Task: estimate the r2SCAN result for GaAl₃O₆ (space group R3̄).
Answer: wavenumber ν̃ of the most intense IR line 552 1/cm, maximum IR mode intensity 3129 km/mol, combined IR intensity of all vibrational modes 7992 km/mol and highest polar LO phonon frequency 857 1/cm

Q: What does r2SCAN+rVV10 and r2SCAN give for CaIn2Se4 (space group Cccm)?
A: The wavenumber ν̃ of the most intense IR line is 158 1/cm, the maximum IR mode intensity is 379 km/mol, the combined IR intensity of all vibrational modes is 1717 km/mol and the highest polar LO phonon frequency is 245 1/cm.

Task: estimate the r2SCAN+rVV10 and r2SCAN result for CuCd2GaSe4 (space group I-42m).
Answer: wavenumber ν̃ of the most intense IR line 234 1/cm, maximum IR mode intensity 382 km/mol, combined IR intensity of all vibrational modes 1263 km/mol and highest polar LO phonon frequency 250 1/cm

Q: What does r2SCAN and PBEsol+U give for CoGa₂Se₄ (space group I4̄)?
A: The wavenumber ν̃ of the most intense IR line is 245 1/cm, the maximum IR mode intensity is 396 km/mol, the combined IR intensity of all vibrational modes is 1156 km/mol and the highest polar LO phonon frequency is 268 1/cm.

Task: estimate the r2SCAN result for InGaF₄ (space group C2/c).
Answer: wavenumber ν̃ of the most intense IR line 519 1/cm, maximum IR mode intensity 350 km/mol, combined IR intensity of all vibrational modes 1826 km/mol and highest polar LO phonon frequency 597 1/cm

Task: estimate the r2SCAN result for Y₂Mo₄O₁₅ (space group P2₁/c).
Answer: wavenumber ν̃ of the most intense IR line 862 1/cm, maximum IR mode intensity 2586 km/mol, combined IR intensity of all vibrational modes 18650 km/mol and highest polar LO phonon frequency 999 1/cm

Q: What does r2SCAN give for Ba₉Sc₂Si₆O₂₄ (space group R3̄)?
A: The wavenumber ν̃ of the most intense IR line is 809 1/cm, the maximum IR mode intensity is 6897 km/mol, the combined IR intensity of all vibrational modes is 31676 km/mol and the highest polar LO phonon frequency is 1061 1/cm.

Q: What does r2SCAN give for Pr₂SiO₄(CN₂) (space group P1̄)?
A: The wavenumber ν̃ of the most intense IR line is 2044 1/cm, the maximum IR mode intensity is 4143 km/mol, the combined IR intensity of all vibrational modes is 10063 km/mol and the highest polar LO phonon frequency is 2131 1/cm.

Q: What does PBEsol+U give for NiPtF6 (space group R-3)?
A: The wavenumber ν̃ of the most intense IR line is 564 1/cm, the maximum IR mode intensity is 890 km/mol, the combined IR intensity of all vibrational modes is 1798 km/mol and the highest polar LO phonon frequency is 634 1/cm.

Task: estimate the r2SCAN result for HfTi₃O₈ (space group P1̄).
Answer: wavenumber ν̃ of the most intense IR line 372 1/cm, maximum IR mode intensity 3286 km/mol, combined IR intensity of all vibrational modes 18612 km/mol and highest polar LO phonon frequency 842 1/cm

Q: What does r2SCAN give for Na₂ZnGeO₄ (space group Pc)?
A: The wavenumber ν̃ of the most intense IR line is 710 1/cm, the maximum IR mode intensity is 518 km/mol, the combined IR intensity of all vibrational modes is 3336 km/mol and the highest polar LO phonon frequency is 796 1/cm.

Task: estimate the r2SCAN+rVV10 and r2SCAN result for SrAs₂O₄ (space group C2).
Answer: wavenumber ν̃ of the most intense IR line 755 1/cm, maximum IR mode intensity 748 km/mol, combined IR intensity of all vibrational modes 3935 km/mol and highest polar LO phonon frequency 825 1/cm

Q: What does r2SCAN give for MgB₄ (space group Pnma)?
A: The wavenumber ν̃ of the most intense IR line is 137 1/cm, the maximum IR mode intensity is 401 km/mol, the combined IR intensity of all vibrational modes is 1466 km/mol and the highest polar LO phonon frequency is 1135 1/cm.

Task: estimate the r2SCAN+rVV10 and r2SCAN result for BiInS (space group C2/m).
Answer: wavenumber ν̃ of the most intense IR line 223 1/cm, maximum IR mode intensity 413 km/mol, combined IR intensity of all vibrational modes 961 km/mol and highest polar LO phonon frequency 273 1/cm

Task: estimate the r2SCAN result for Mg₂ZnN₂ (space group I4/mmm).
Answer: wavenumber ν̃ of the most intense IR line 360 1/cm, maximum IR mode intensity 2124 km/mol, combined IR intensity of all vibrational modes 3915 km/mol and highest polar LO phonon frequency 823 1/cm

Task: estimate the r2SCAN result for DyCuS2 (space group Pnma).
Answer: wavenumber ν̃ of the most intense IR line 194 1/cm, maximum IR mode intensity 524 km/mol, combined IR intensity of all vibrational modes 1472 km/mol and highest polar LO phonon frequency 369 1/cm